Compound & Symmetry & Theory & Result \\
\hline
Sr2Cu(PO4)2 & C2/m & r²SCAN shifted to the HSE06 gap & zero-frequency electronic refractive index 1.63; electronic dielectric constant 2.65; real refractive index (589 nm) 1.65; static electronic birefringence 0.073; birefringence at a wavelength of 589 nm 0.091; Abbe number 44 \\
Ac4NiAl3O12 & I4/mmm & r²SCAN+U shifted to the HSE06 gap & zero-frequency electronic refractive index 2.14; electronic dielectric constant 4.60; real refractive index (589 nm) 2.60; static electronic birefringence 0.171; birefringence at a wavelength of 589 nm 0.397; threshold energy for direct absorption of 1 per micrometer 2.09 eV \\
copper silver sulfide & Pnma & r²SCAN shifted to the HSE06 gap & zero-frequency electronic refractive index 3.07; electronic dielectric constant 9.45; real refractive index (589 nm) 3.35; static electronic birefringence 0.327; birefringence at a wavelength of 589 nm 0.443; threshold energy for direct absorption of 1 per micrometer 1.36 eV \\
V3O4F2 & P-1 & r²SCAN+U shifted to the HSE06 gap & zero-frequency electronic refractive index 2.38; electronic dielectric constant 5.66; real refractive index (589 nm) 2.98; static electronic birefringence 0.315; birefringence at a wavelength of 589 nm 0.622; threshold energy for direct absorption of 1 per micrometer 1.85 eV \\
Na2Co2B12O21 & C2/c & r²SCAN+U shifted to the HSE06 gap & zero-frequency electronic refractive index 1.60; electronic dielectric constant 2.55; real refractive index (589 nm) 1.61; static electronic birefringence 0.057; birefringence at a wavelength of 589 nm 0.059; Abbe number 75 \\
NpO2Cl & P2_1/m & r²SCAN+rVV10 shifted to the HSE06 gap & zero-frequency electronic refractive index 2.18; electronic dielectric constant 4.75; real refractive index (589 nm) 2.29; static electronic birefringence 0.194; birefringence at a wavelength of 589 nm 0.230; Abbe number 13 \\
AgBiZnF6 & P-31c & r²SCAN shifted to the HSE06 gap+SOC & zero-frequency electronic refractive index 1.68; electronic dielectric constant 2.81; real refractive index (589 nm) 1.71; static electronic birefringence 0.064; birefringence at a wavelength of 589 nm 0.066; Abbe number 32 \\
Hg3TiO2F6 & R-3m & r²SCAN+rVV10 shifted to the HSE06 gap & zero-frequency electronic refractive index 1.89; electronic dielectric constant 3.55; real refractive index (589 nm) 1.93; static electronic birefringence 0.217; birefringence at a wavelength of 589 nm 0.241; threshold energy for direct absorption of 1 per micrometer 4.16 eV \\